Task: estimate the r²SCAN ΔSCF on HSE06 geometries result for a Zr atom (bonded to 6 O at 2.03 to 2.49 Å; 3.9 Å from the defect's centre; 6.0 Å into the amorphous Hf0.5Zr0.5O2 from the interface) at interstitial H (charge +2; spin moment 1 μB; 5.0 Å into the amorphous Hf0.5Zr0.5O2 from the interface) in a stack of amorphous Hf0.5Zr0.5O2 on amorphous SiO2 (remark: atoms' shifts narrowly missed their lab check; one small model of the interface; the mean of any spin-split line).
Answer: ΔBE (Zr 3d, same atom, with defect minus without) 0.24 eV